Simulation summary

Crystal  Symmetry  System  Functional  Remark  Result
H atom loss from the rearranged gas-phase MoH2Cl2⁺ ion to give MoHCl2⁺  -  -  ωB97M-V//ωB97X-D3(BJ)  not checked against measurements; a ground state's spin is unsure  E_diss at 0 K 2.59 eV
monoclinic hafnium(IV) oxide  P21/c  Rh_{i}, net magnetization 0 μB (q = +3), 1 μB (q = +2)  r2SCAN meta-GGA  -  mass-weighted displacement ΔQ between charge states +3 and +2 3.92 amu^½ Å; maximum atomic displacement between charge states +3 and +2 0.46 Å
the aqueous half-reaction [Ti(OH)3(H2O)3]⁺ + H⁺ + e⁻ ⇌ [Ti(OH)2(H2O)4]⁺  -  -  ωB97M-V/C-PCM//B3LYP-D4 with no outer waters  the same calculation in ωB97M-V/SMD missed its lab check  E°_red (vs. SHE) -0.06 V
Al at the Σ17 (530)/[001] STGB of body-centered cubic Mo  -  one segregated atom for every 0.87 nm² of boundary  RPBE  the same calculation in r2SCAN missed its lab check  lowest segregation energy, referenced to a substitutional site in bulk Mo (negative values favour segregation) -0.13 eV
tetragonal (P42/nmc) Hf0.5Zr0.5O2:Sc with Sc at a cation-site fraction of 6.25% and compensating V_O at an O-site fraction of 1.56%  -  epitaxially strained to the (001) plane of the polar phase at -1% biaxial strain, in its own lowest-energy orientation, single Hf15Zr15Sc2O63 SQS  r2SCAN+rVV10  -  mass density 8.120 g/cm^3; effective polar-mode frequency 201 1/cm
the gas-phase dissociative ionization e⁻ + IrH(CO)4 → Ir(CO)4 + H⁺ + 2 e⁻  -  -  PBE0-D3(BJ)//ωB97X-D3(BJ)  not checked against measurements  minimum energy thermochemically required for the reaction at 0 K 16.64 eV
gas-phase reaction [MgPh2]2 → 2 MgPh2  -  -  a collision-limit estimate on PBE0-D3(BJ)  not checked against measurements  upper bound on log10(k∞/s⁻¹) at 200 °C 3.0; upper bound on log10(k∞/s⁻¹) at 300 °C 5.9; upper bound on log10(k∞/s⁻¹) at 400 °C 8.0
bare TiN(100)  -  W(CO)6 adsorbed, 1.16 nm² cell  r2SCAN+rVV10  not checked against measurements  non-dissociative adsorption energy (negative if bound) -1.71 eV